{"formula": "Al4SrO7", "sg": "C2/c", "case": "+2% biaxial strain in the (001) plane", "xc": "CAM-B3LYP", "computed smallest direct gap [eV]": 8.594, "experiment": "Al4SrO7 (C2/c): optical gap = 5.11 eV (powder, doped with 15% Dy3+, combustion synthesis, UV absorption)"}
{"formula": "Ti2MgO4", "sg": "Cmcm", "xc": "LDA", "density of states within about 0.4 eV of the Fermi level [states/eV per atom]": 0.410}
{"formula": "Ag2RbFrTe2", "sg": "P-3m1", "case": "+2.25% shear strain between [11-20] and [1-100]", "xc": "PBEsol", "energy relative to the unstrained cell [meV/atom]": 1.019, "shear stress [GPa]": 0.407}
{"formula": "Sr2IBr3", "sg": "P-4m2", "xc": "TASK", "remark": "doubtful", "hole mass (harmonic mean over directions) [m_e]": 0.869}